Calculated properties

At the DFT (PBE) level, ordered W₀.₅Mo₀.₅Si₂ (010) (Cmmm) (d_slab = 7.9 Å) shows a mean nearest-neighbour distance of 2.544 Å, a geometric slab thickness excluding atomic radii of 6.354 Å and a minimum interatomic distance of 2.528 Å.